First-principles data

[r2SCAN+rVV10 on rescaled r2SCAN geometries] Pd₂Si (P6̄2m, No. 189), C bound to the Si vacancy, energetically most favorable Si site, C adjacent to 6 Pd (remark: not checked against measurements): binding energy of interstitial C to the vacancy (positive if they attract, without zero-point energy) = 0.74 eV, binding energy of interstitial C to the vacancy (positive if they attract, with zero-point energy from r2SCAN) = 0.77 eV
[r2SCAN+rVV10 on rescaled r2SCAN geometries] MoP (P6̄m2, No. 187), C bound to the P vacancy, nearest neighbors of C: 6 Mo (remark: not checked against measurements): binding energy of interstitial C to the vacancy (positive if they attract, without zero-point energy) = 4.90 eV, binding energy of interstitial C to the vacancy (positive if they attract, with zero-point energy from r2SCAN) = 4.92 eV